DFT results

Compound, Space group, Functional, Remark, Result
L10 PdNi, -, PBEsol+SOC, "doubtful: the run may have ended in a false, metastable or unconverged electronic or spin state", "near-Fermi-level density of states (DOS, window half-width ≈ 0.4 eV) 1.898 states/eV per atom; largest local magnetic moment (spin contribution) 0.001 Bohr magnetons"
Co2CaSi2, I4/mmm, HSEsol, -, "near-Fermi-level density of states (DOS, window half-width ≈ 0.4 eV) 0.228 states/eV per atom; Γ-point frequency of the computational cell's topmost phonon branch 420.4 cm^-1"
Co4LuYGe4, Cmmm, DFT-PBEsol, -, "near-Fermi-level density of states (DOS, window half-width ≈ 0.4 eV) 0.678 states/eV per atom; G_VRH 77.42 GPa; aggregate Young's modulus Y (VRH) 197.3 GPa; Γ-point frequency of the computational cell's topmost phonon branch 324.8 cm^-1; energy relative to the composition-weighted average of YCo2Ge2 and LuCo2Ge2 in their I4/mmm forms 1.153 meV atom⁻¹; polycrystalline Poisson's ratio ν (Hill average) 0.274"
Ti2Zr3VN6, P-3m1, N12, -, "near-Fermi-level density of states (DOS, window half-width ≈ 0.4 eV) 0.500 states/eV per atom"
Ga3Sc6CdMg2, Cmmm, DFT-HSE06, -, "near-Fermi-level density of states (DOS, window half-width ≈ 0.4 eV) 0.489 states/eV per atom"
B2Al4N5As, P3m1, r2SCAN+D3(BJ), -, "near-Fermi-level density of states (DOS, window half-width ≈ 0.4 eV) 0.072 states/eV per atom"
B6N5As, Pmm2, DFT (LDA), -, "near-Fermi-level density of states (DOS, window half-width ≈ 0.4 eV) 0.030 states/eV per atom"
ZnTa3B8, P6/mmm, r2SCAN+SOC, -, "near-Fermi-level density of states (DOS, window half-width ≈ 0.4 eV) 0.233 states/eV per atom"